Within PBE0, Fe2TeSO8F2 (C2, #5) (remark: not the ground state; doubtful: it includes the strain energy of another functional's geometry) is found to have a mixing energy relative to FeTeO4F and FeSO4F in the C2/c structure of 15.29 meV atom⁻¹.